Simulation summary

GeSb2S4, sheet, two layers, turned 180°, S over Sb by DFT (LDA) → density of states within about 0.2 eV of the Fermi level 0.104 states/eV per atom, binding energy of the two layers 0.290 J/m²
Fe2Co3Ni3 in P-4m2 by PET-OMat-S (machine-learned potential) → volume 11 Å³ per atom
Y2Ag2MgSn in P3m1, 1 + 1 superlattice by PET-MAD-S 1.6 (machine-learned potential) → volume 24 Å³ per atom
ordered Ga₀.₇₅Al₀.₂₅Sb in Amm2 by DFT-PBEsol → volume 29 Å³ per atom
ZrNbCN in Pmm2, (4+4) SL by PET-OMat-S (machine-learned potential) → volume 12 Å³ per atom
ordered In₀.₅Ga₀.₅S, atomically thin sheet, bilayer, one layer rotated by 180°, S directly above S by HSE06+D3(BJ) (remark: doubtful) → electron affinity 3.9 eV
GeZrO₄ in Pc by DFT-PBEsol → calculated band gap 3.4 eV
ordered AlP₀.₅As₀.₅ in R3m by DFT-PBEsol → volume 22 Å³ per atom
Ge4SSe3 in Pm by DFT (LDA) → hole mass (harmonic mean over directions) 0.544 m_e
LaBiTe₂F₂ in P3m1, (1+1) SL by rSCAN → mean electron mass 0.28 electron masses
MoTe₂, atomically thin sheet, bilayer, 180° twist, Te on top of Mo by rev-vdW-DF2 → lattice constant a 3.531 Å, mean distance to the nearest neighbour 2.729 Å, height between the outermost atoms 10.66 Å, spacing of the two layers' centres 7.036 Å
InTe, atomically thin sheet, bilayer, parallel stacking, Te over In by DFT-HSE06 → calculated smallest direct gap 1.671 eV
CoNiPtCu₃ in P3m1, (1+1) SL by WC → calculated band gap 0.0 eV
Ru₂NiPtGeSi₃ in Pm, (1+1) SL by DFT-PBE → density 9.036 g/cm³, mean distance to the nearest neighbour 2.419 Å, lattice constant a 5.671 Å, lattice constant b 3.143 Å, lattice constant c 6.319 Å, β of the conventional cell 90.77 °
SiSe₂ in Ibam by DFT (LDA) (remark: doubtful: it relaxed to a cell whose proportions differ from the given one's by over 8%) → mean electron mass 0.50 electron masses
SbGaSe₂Te, atomically thin sheet, bilayer, parallel stacking, Se over Te by PBE+D3(BJ) → lattice constant a 3.918 Å, mean distance to the nearest neighbour 2.762 Å, height between the outermost atoms 16.83 Å, spacing of the two layers' centres 10.19 Å